DFT results

| compound | space group | theory | plasma energy [eV] | rms Fermi velocity ⟨v_F²⟩^(1/2) [×10⁵ m/s] | ρ_0λ product [×10⁻¹⁶ Ω m²] | lowest free-carrier plasma energy [eV] | largest principal value of ω_p [eV] | ρ × λ (best axis) [×10⁻¹⁶ Ω m²] |
|---|---|---|---|---|---|---|---|---|
| orthorhombic Mg11Cu4In9 | Cmmm | r2SCAN meta-GGA | 6.24 | 9.38 | 12.9 | 5.01 | 7.95 | 8.95 |
| tetragonal TaV4W5 | P4/mmm | r2SCAN meta-GGA | 6.88 | 5.63 | 6.79 | 5.98 | 7.28 | 5.96 |
| orthorhombic TaW2Mo | Pmmm | r2SCAN meta-GGA | 6.76 | 8.81 | 10.4 | 6.61 | 6.90 | 10.1 |
| orthorhombic Hf6ZrNb | Amm2 | r2SCAN meta-GGA | 2.81 | 2.81 | 19.6 | 2.41 | 3.10 | 16.0 |
| MgPdGa2 | Cmcm | r2SCAN meta-GGA | 6.20 | 9.16 | 12.4 | 5.07 | 6.89 | 10.3 |
| Cu2MnGaS4 | I-42m | r2SCAN meta-GGA | 2.38 | 3.07 | 30.2 | 2.20 | 2.46 | 27.6 |
| tetragonal BaNi2SnSb | P4/nmm | r2SCAN meta-GGA | 4.01 | 4.66 | 15.1 | 2.96 | 4.45 | 12.4 |
| LaMnS3 | Pnma | r2SCAN meta-GGA | 0.62 | 1.79 | 245 | 0.48 | 0.70 | 187 |